formula  symmetry  theory  remark  enthalpy of formation [eV per atom]
TaRu2  #65  r2SCAN  -  -0.3
CaPtSiGe2  #107  MS0  doubtful: it includes the strain energy of another functional's geometry  -0.6
YBiO2S  P3m1  MACE-MPA-0+D3(BJ) (machine-learned potential)  -  -2.3
Sr2PdZn  #160  MACE-MPA-0 (machine-learned potential)  -  -0.5
Mn3Pt  #194  r2SCAN  doubtful: a missing or small moment may come from starting with too little spin, or none  0.1
K2Pd3Se4  #69  r2SCAN+D3(BJ)  -  -0.8
MgPtCuIn  F-43m  MS2  doubtful: it includes the strain energy of another functional's geometry  -0.4
ZrCoGa5  #123  PET-OMat-S (machine-learned potential)  -  -0.4
Mg6RhIn2  #189  r2SCAN  -  -0.3
Ba2SrZnS4  Cmmm  WC  doubtful: it includes the strain energy of another functional's geometry  -1.5
Sb4Te4I3Cl  Cm  r2SCAN+D3(BJ)  -  -0.4
ordered Ga0.5Al0.5Sb  #31  r2SCAN  -  -0.2